At the r²SCAN shifted to the HSE06 gap level, SrAgScSe3 (P21/m) shows a refractive index (589 nm, 36° from c) of 2.89, a refractive index nb at 589 nm of 2.97 and a RI at 589 nm (vibration direction 52° from a) of 3.05.
According to r2SCAN, intermetallic ScFe2In (#51) has a logarithmic derivative of the magnetic moment with respect to volume of 0.75 and an inverse volume compressibility of 94.6 GPa.
According to r2SCAN, SrGaGe (Imm2) has a principal component of the electric field gradient at the gallium site of -0.45 ×10²¹ V/m², an electric field gradient asymmetry η at the gallium nucleus of 0.14, a magnitude of the Ga quadrupole coupling constant of 1.85 MHz, a frequency of the uppermost Ga NQR line of 0.926 MHz, a principal component of the electric field gradient at the germanium site of -5.59 ×10²¹ V/m² and an electric field gradient asymmetry η at the germanium nucleus of 0.03.
According to r²SCAN+U, barium ytterbium nickel oxide (BaYb2NiO5) (#71) has a n(Ni 3d) per atom summed over filled states of 8.2, a DOS-weighted average of E − E_VBM over occupied Ni 3d states of -3.00 eV, a n(O 2p) per atom summed over filled states of 5.1 and a DOS-weighted average of E − E_VBM over occupied O 2p states of -2.64 eV.
At the r²SCAN+U level, strontium iron molybdenum oxide (Sr5FeMo4O15) (#1) shows a n(Fe 3d) per atom summed over filled states of 5.7, a DOS-weighted average of E − E_VBM over occupied Fe 3d states of -6.77 eV, a n(Mo 4d) per atom summed over filled states of 3.7, a DOS-weighted average of E − E_VBM over occupied Mo 4d states of -4.47 eV, a n(O 2p) per atom summed over filled states of 5.1 and a DOS-weighted average of E − E_VBM over occupied O 2p states of -4.08 eV.
At the r2SCAN level, intermetallic MgAg6In5 (#12) shows a R(450 nm) of 81 %, a R(550 nm) of 82 %, a R(633 nm) of 81 % and a R(650 nm) of 81 %.
According to r2SCAN, Zr2PdGa (Amm2) has a magnetic moment at the Pd site of 0.04 Bohr magnetons.
At the r2SCAN level, strontium zirconium iridium oxide (Sr2ZrIrO6) (#225) shows a magnetic moment at the Ir site of 0.46 Bohr magnetons and a magnetic moment at the O site of 0.06 Bohr magnetons.
According to r²SCAN+rVV10, Na3Nd2AcTe6 (C2/m) has a ΔE(VB1–VB2) of 0.00 eV.
At the r2SCAN level, intermetallic Ba3Pd2Pt7 (#166) shows an abs. cross section per particle volume (small sphere in water, 400–700 nm) of 16 μm²/μm³ and an abs. cross section per particle volume (small sphere in water, 700–1350 nm) of 4.9 μm²/μm³.
At the r2SCAN level, intermetallic FeNi2Zn (#139) shows an abs. cross section per particle volume (small sphere in water, 400–700 nm) of 13 μm²/μm³ and an abs. cross section per particle volume (small sphere in water, 700–1350 nm) of 5.9 μm²/μm³.
At the r2SCAN level, palladium platinum antimonide (PdPtSb2) (#164) shows a ħω_p (intraband, unscreened) of 6.29 eV, a minimum principal-axis bare plasma energy ħω_p,min of 5.93 eV, a lowest volume plasmon energy Ep of 15.74 eV, a plasmonic figure of merit −ε′/ε″ at 633 nm of 0.73, a total solar absorptance of an opaque surface of 31 % and a visible light transmittance of a 10 nm film of 27 %.